Calculated properties

Si2H6 adsorbed on Ru/Si-terminated CsCl-type RuSi(110) precovered with 3.1 PF3 per nm², 0.97 nm² cell / rev-vdW-DF2 (remark: an adsorbate has partly split; it may split as it lands) / closest Si(ads)–Ru(surf) contact 2.41 Å / nearest-neighbor distance from adsorbate Si to surface Si 2.83 Å / closest H(ads)–Ru(surf) contact 1.73 Å / maximum Si-H bond length within the adsorbate 1.68 Å / adsorbate Si–Si bond length 2.82 Å
diamond (C), defect pair of an interstitial hydrogen atom and boron on a lattice site, net spin 0 μB at charge 0 and 1 μB at charge -1 / HISS (remark: the pair isn't bound at some charges; one vibration describes it poorly; from an extrapolated curve; such values missed their lab check) / dimensionless Huang–Rhys coupling constant S for the defect relaxing in charge state -1 from its charge 0 geometry 24
5-layer stack of BN in Ab Bc Ca Bc Cb stacking, sites lettered from the bottom, anions in capitals / rev-vdW-DF2 (remark: not checked against measurements; this method probably binds layers somewhat too strongly) / E$_b$ per interface 21.28 meV/Å²
bare RuAl (110) substrate, Ru atom (bonded to 7 C, and to 2 Al and Ru of the surface) of intact adsorbed (2,4-dimethylpentadienyl)(ethylcyclopentadienyl)ruthenium, coverage 1.00 per nm² / RPBE ΔSCF on r2SCAN+rVV10 geometries (remark: its lab check passed, but had no case like this; partly dissociated, with a bond stretched by over 18%; less sure for a transition metal in a compound) / Ru 3d5/2 chemical shift referenced to the substrate's own Ru 3d5/2 line 1.13 eV
As diffusion within the Σ5 symmetric tilt grain boundary with (310) boundary plane and [001] tilt axis in fcc Rh / RPBE (remark: the same calculation in r2SCAN missed its lab check) / E$_m$ of the As–vacancy complex on Rh sites, ∥ [001] 1.07 eV / E$_m$ of the As–vacancy complex on Rh sites, ∥ [1$\bar{3}$0] 1.01 eV
gaseous TeH(NEt2)⁺, doublet, cation of: (diethylamido)hydridotellurium / ωB97X-D3(BJ) (remark: the ion is at best metastable) / zero-point vibrational energy 4.001 eV
lone Mg ad-atom directly on InP(110), with no layer in between / HSE06//r2SCAN+rVV10 (remark: the same calculation in r2SCAN+rVV10 missed its lab check on barriers; the adatom is metastable, as it's lower once it enters or rearranges the surface) / adatom migration barrier for hopping in the most favourable direction 0.779 eV / adatom migration barrier for hopping in the second most favourable direction 1.220 eV
hydroxylated α-Al$_2$O$_3$ ((0001)) with surface densities of 5.1 terminal and 5.1 bridging OH per nm², reaction O-H* + ZrCp(NMe2)3 → O-Zr(C5H5)(NMe2)2* + HNMe2 (first ligand exchange), 1.37 nm² cell / HSE06-D3(BJ)//r2SCAN+rVV10 (remark: not checked against measurements) / adsorption energy of the reactant before it reacts (negative values mean binding) -1.71 eV / overall reaction energy at the best site found, separated reactants to separated products -1.96 eV